Calculated properties

At the HSE06 hybrid DFT level, Hf$_{0.75}$Zr$_{0.25}$O$_{2}$, tetragonal, S.G. P42/nmc, 3.12% of cation sites occupied by Si (stress-free, one quasi-random Hf23Zr8SiO64 cell) (remark: the same calculation in r2SCAN+rVV10 missed its lab check; the tetragonal cell is distorted, and is tetragonal only on average; functionals disagree widely) shows a mean static dielectric constant at fixed strain of 28.3, an ε$_{min}$^S (static, smallest principal value) of 18.2, an intermediate principal value of the clamped static dielectric tensor of 30.9 and a largest eigenvalue of the static dielectric tensor at fixed strain of 35.7. According to DFT-LDA, Pca2₁ HfO$_{2}$ with 6.25% La on cation sites, compensated by vacancies on 1.56% of O sites ((001) film at 0% biaxial strain, one quasi-random Hf30La2O63 cell) (remark: not checked against measurements) has a mean static dielectric constant at fixed strain of 22.0, a film k value (static, out-of-plane, fixed strain) of 22.6, a tr(ε$_{∞}$)/3 of 5.14, a κ along the long axis a (static, fixed strain) of 19.8, a b-axis static k value at fixed strain of 23.6 and an ε$_{33}$^S (static, polar axis c) of 22.6. According to DFT (PBEsol), perovskite CaTiO$_{3}$ with 1 Mg and 1 W both substituting for Ti per 8 formula units (lowest arrangement found, stress-free, space group P1, pseudocubic axes a ≤ b ≤ c, single domain at 0 K and fixed strain) (remark: the same calculation in r2SCAN+rVV10 missed its lab check; a very soft mode makes the permittivity uncertain along one axis; functionals disagree over twofold along one direction; the cell is polar, so this may be a frozen ferroelectric's response; r2SCAN+rVV10 overestimates undoped CaTiO3's permittivity) has a mean static relative permittivity of 216, a zero-frequency relative permittivity along a of 109, a static dielectric constant along b of 368 and a zero-frequency relative permittivity for E ∥ c of 171. At the DFT (PBEsol) level, t-phase Hf$_{0.5}$Zr$_{0.5}$O$_{2}$ (P42/nmc) anion-doped with S on 1.56% of the anion sublattice (stress-free, one quasi-random Hf16Zr16O63S cell) (remark: the same calculation in r2SCAN+rVV10 missed its lab check; the tetragonal cell is distorted, and is tetragonal only on average; linear only in small fields; functionals disagree widely; the atoms moved further after the cell was relaxed, which leaves some stress) shows a mean static dielectric constant at fixed strain of 43.0, an ε$_{min}$^S (static, smallest principal value) of 20.7, an intermediate principal value of the clamped static dielectric tensor of 50.7 and a largest eigenvalue of the static dielectric tensor at fixed strain of 57.4.